DFT results

magnesium oxide, boron-vacancy pair (B_Mg–V_O), charge 0, spin 1/2, about Cs symmetry, nucleus: O with 5 Mg at 1.96 to 2.05 Å, 2.81 Å from the atom with the most spin, mean of 2 alike; DD-PBE0 on HSE06 geometries; isotropic ¹⁷O hyperfine coupling a -27.9 MHz; axial ¹⁷O hyperfine coupling b (A∥ = a + 2b) -4.52 MHz; quadrupole coupling eQVzz/h of ¹⁷O 1.67 MHz; net spin on the atom (in its Voronoi cell) 0.036 electrons
SiH2Cl adsorption on NiSi(111) terminated by both Ni and Si, bearing 1.9 preadsorbed ethylcyclopentadienyl ligands per nm², lateral cell area: 1.54 nm²; RPBE//rev-vdW-DF2 (remark: the same calculation in rev-vdW-DF2 missed its lab check on clean surfaces); formation energy (against SiH4(g), HCl(g) and H2(g)) -1.20 eV